First-principles data

An F atom (bonded to Si; one of 2 alike) of intact adsorbed SiF2 on bare Ru(0001) (coverage 0.99 per nm²) was studied in RPBE ΔSCF on r2SCAN+rVV10 geometries (remark: not checked against measurements), where its core-level F 1s binding-energy shift (relative to F bonded to Si in gaseous SiF2, after adding the adsorbate-free surface's work function) equals -3.08 eV. Within PBEsol ΔSCF on r2SCAN+rVV10 geometries, an F atom (bonded to B) of intact adsorbed BF3 on pristine C54 TiSi₂(001) (adsorption density 0.64 nm⁻²) (remark: not checked against measurements; the thin slab distorts; the surface is metastable, as it has a lower form) is found to have a core-level F 1s binding-energy shift (relative to F bonded to B in gaseous BF3, after adding the adsorbate-free surface's work function) of -4.76 eV. Within r2SCAN ΔSCF on r2SCAN+rVV10 geometries, an F atom (bonded to Si of the surface; 0.6 Å below the adsorbate-free surface's top heavy atom) of reacted F2 (split into 2 × F (on Si)) on dried amorphous SiO2, with strained, exposed Si and 1.4 free OH per nm² (coverage 0.69 per nm²) (remark: not checked against measurements; one small patch, and a learned potential made the glass; the surface is metastable, as it has a lower form; other products may be lower) is found to have a core-level F 1s binding-energy shift (relative to F bonded to F in gaseous F2) of -3.93 eV, an initial-state part of the F 1s shift (relative to F bonded to F in gaseous F2) of -2.56 eV and a final-state (screening) part of the F 1s shift (relative to F bonded to F in gaseous F2) of -1.37 eV. An F atom (bonded to Si of the surface; one of 2 alike) of reacted SF6 (split into F4S (with no bond to the surface) and 2 × F (on Si)) on Si(100)-(2×1), with one H on each dimer atom (coverage 0.85 per nm²) was studied in r2SCAN ΔSCF on r2SCAN+rVV10 geometries (remark: not checked against measurements; other products may be lower), where its core-level F 1s binding-energy shift (relative to F bonded to S in gaseous SF6) equals -4.12 eV, its initial-state part of the F 1s shift (relative to F bonded to S in gaseous SF6) equals -1.77 eV and its final-state (screening) part of the F 1s shift (relative to F bonded to S in gaseous SF6) equals -2.35 eV. Within RPBE ΔSCF on r2SCAN+rVV10 geometries, an F atom (bonded to C; one of 2 alike) of intact adsorbed CF3 on clean RuAl(110) (adsorption density 1.00 nm⁻²) (remark: not checked against measurements; at best metastable, as a reacted form is lower) is found to have a core-level F 1s binding-energy shift (relative to F bonded to H in gaseous HF, after adding the adsorbate-free surface's work function) of -3.70 eV. Within HSE06 ΔSCF on r2SCAN+rVV10 geometries, an F atom (in FN; bonded to N) of reacted NF3 (split into FN (on O) and 2 × F (on Hf)) on hydroxylated (-111) face of monoclinic-phase HfO₂ bearing 2.3 terminal and 2.3 bridging OH groups per square nanometer (adsorption density 0.76 nm⁻²) (remark: not checked against measurements; other products may be lower; less sure, as electrons probably drifted into a level that the hole pulls down) is found to have a core-level F 1s binding-energy shift (relative to F bonded to N in gaseous NF3) of -3.98 eV. Within r2SCAN ΔSCF on r2SCAN+rVV10 geometries, an F atom (in HF, which has no bond to the surface; bonded to H; accepting an H bond from N, donating an H bond to F) of reacted NF3 (split into N2 (with N from the slab, with no bond to the surface), 2 × F (on Si) and HF (with H from the slab, with no bond to the surface)) on amorphous Si3N4 with 4.3 NH2 and 4.3 NH per nm² (coverage 0.86 per nm²) (remark: not checked against measurements; one small patch, and a learned potential made the glass; the surface is metastable, as it has a lower form; other products may be lower) is found to have a core-level F 1s binding-energy shift (relative to F bonded to N in gaseous NF3) of -4.50 eV, an initial-state part of the F 1s shift (relative to F bonded to N in gaseous NF3) of -3.97 eV and a final-state (screening) part of the F 1s shift (relative to F bonded to N in gaseous NF3) of -0.53 eV. An F atom (bonded to Si of the surface; one of 2 alike) of reacted MoF6 (split into F4Mo (on Co and Si) and 2 × F (on Si)) on (111)-oriented CoSi₂ with a bare surface ending in the atomic planes Si, Co, Si (adsorption density 0.91 nm⁻²) was studied in RPBE ΔSCF on r2SCAN+rVV10 geometries (remark: not checked against measurements; other products may be lower), where its core-level F 1s binding-energy shift (relative to F bonded to Mo in gaseous MoF6, after adding the adsorbate-free surface's work function) equals -3.15 eV. An F atom (bonded to Si; one of 2 alike) of intact adsorbed SiF4 on clean AlN(10-10) (adsorption density 1.08 nm⁻²) was studied in HSE06 ΔSCF on r2SCAN+rVV10 geometries (remark: not checked against measurements; at best metastable, as a reacted form is lower; less sure, as electrons probably drifted into a level that the hole pulls down), where its core-level F 1s binding-energy shift (relative to F bonded to Si in gaseous SiF4) equals -0.54 eV. An F atom (bonded to C; one of 6 alike) of intact adsorbed hexafluorobutadiene on bare Ir(111) slab (adsorption density 0.98 nm⁻²) was studied in PBEsol ΔSCF on r2SCAN+rVV10 geometries (remark: not checked against measurements), where its core-level F 1s binding-energy shift (relative to F bonded to C in gaseous C4F6, 1.31 Å from its heavy neighbour, after adding the adsorbate-free surface's work function) equals -3.84 eV. Within PBEsol ΔSCF on r2SCAN+rVV10 geometries, an F atom (in a molecule with no bond to the surface; bonded to Cl; one of 2 alike) of intact adsorbed ClF3 on amorphous Al₂O₃ bearing 7.2 fluorine atoms per square nanometer (adsorption density 0.90 nm⁻²) (remark: not checked against measurements; one small patch, and a learned potential made the glass; the surface is metastable, as it has a lower form; partly dissociated, with a bond stretched by over 18%; a bond of the surface opens; less sure, as electrons probably drifted into a level that the hole pulls down) is found to have a core-level F 1s binding-energy shift (relative to F bonded to Cl in gaseous ClF3, 1.71 Å from its heavy neighbour) of 1.37 eV. An F atom (bonded to B; accepting an H bond from O; one of 2 alike) of intact adsorbed BF3 on 4H-SiC(0001), with one OH on each top Si atom (coverage 1.02 per nm²) was studied in PBEsol ΔSCF on r2SCAN+rVV10 geometries (remark: not checked against measurements; an idealized termination), where its core-level F 1s binding-energy shift (relative to F bonded to B in gaseous BF3) equals -3.65 eV. An F atom (in C5H2F5O2; bonded to C, and to Ti of the surface) of reacted hexafluoroacetylacetone (enol) (split into C5H2F5O2 (on Ti) and F (on Ti)) on clean TiN(100) (adsorption density 0.86 nm⁻²) was studied in RPBE ΔSCF on r2SCAN+rVV10 geometries (remark: not checked against measurements; other products may be lower), where its core-level F 1s binding-energy shift (relative to F bonded to C in gaseous Hhfac, 1.35 Å from its heavy neighbour, after adding the adsorbate-free surface's work function) equals -3.74 eV. Within RPBE ΔSCF on r2SCAN+rVV10 geometries, an F atom (bonded to Mo, and to Co of the surface; one of 3 alike) of intact adsorbed MoF6 on bare Co(0001) (coverage 1.19 per nm²) (remark: not checked against measurements; at best metastable, as a reacted form is lower) is found to have a core-level F 1s binding-energy shift (relative to F bonded to Mo in gaseous MoF6, after adding the adsorbate-free surface's work function) of -4.09 eV. Within RPBE ΔSCF on r2SCAN+rVV10 geometries, an F atom (bonded to I, and to Cu of the surface; F-I 2.01 Å, F-surface Cu 2.27 Å; one of 2 alike) of intact adsorbed IF5 on bare Cu(111) slab (adsorption density 1.14 nm⁻²) (remark: not checked against measurements; partly dissociated, with a bond stretched by over 18%) is found to have a core-level F 1s binding-energy shift (relative to F bonded to I in gaseous IF5, 1.83 Å from its heavy neighbour, after adding the adsorbate-free surface's work function) of -5.36 eV. Within RPBE ΔSCF on r2SCAN+rVV10 geometries, an F atom (bonded to W; F-W 1.85 Å) of intact adsorbed WF6 on clean NiAl(110) (adsorption density 1.08 nm⁻²) (remark: not checked against measurements; partly dissociated, with a bond stretched by over 18%; may be in another magnetic state; at best metastable, as a reacted form is lower) is found to have a core-level F 1s binding-energy shift (relative to F bonded to W in gaseous WF6, after adding the adsorbate-free surface's work function) of -4.07 eV. Within PBEsol ΔSCF on r2SCAN+rVV10 geometries, an F atom (in F5W; bonded to W, and to Mo of the surface; one of 2 alike) of the adsorbed product of the step WF6 → WF5* + F* on Mo(110)-(2×1)-O (θ = 1/2, 3-fold hollow sites) (adsorption density 0.89 nm⁻²) (remark: not checked against measurements; the product may have lower forms) is found to have a core-level F 1s binding-energy shift (relative to F bonded to W in gaseous WF6, after adding the adsorbate-free surface's work function) of -3.73 eV. An F atom (bonded to C; F-C 1.39 Å) of intact adsorbed hexafluorobutadiene on pristine surface of amorphous InGaZnO₄ (adsorption density 0.86 nm⁻²) was studied in HSE06 ΔSCF on r2SCAN+rVV10 geometries (remark: not checked against measurements; one small patch, and a learned potential made the glass; a bond of the surface opens), where its core-level F 1s binding-energy shift (relative to F bonded to C in gaseous C4F6, 1.35 Å from its heavy neighbour) equals -2.31 eV. An F atom (in F5W; bonded to W; F-W 1.91 Å; one of 3 alike) of reacted WF6 (split into F5W (on Si) and F (on Si)) on clean (010)-oriented NiSi surface (Pnma convention, b shorter than a and c) (adsorption density 0.89 nm⁻²) was studied in PBEsol ΔSCF on r2SCAN+rVV10 geometries (remark: not checked against measurements; the thin slab distorts; the surface is metastable, as it has a lower form; other products may be lower), where its core-level F 1s binding-energy shift (relative to F bonded to W in gaseous WF6, after adding the adsorbate-free surface's work function) equals -4.20 eV. Within PBEsol ΔSCF on r2SCAN geometries, Ga(Hf)-F(O) in monoclinic ordered Hf₀.₅Zr₀.₅O₂ (space group Pc, No. 7) (polar orthorhombic phase, Hf and Zr in alternate (001) planes, charge 0, on the O site with 2 Hf at 2.04 to 2.13 Å and 1 Zr at 2.17 Å, atom: F with 1 Hf at 2.07 Å, 1 Zr at 2.21 Å, 1 Ga at 2.42 Å and 3 O at 2.47 to 2.66 Å, part of the defect) (remark: such values missed their lab check, which had only other elements) is found to have a core-level F 1s binding-energy shift (relative to F on O's site at charge +1) of -0.59 eV.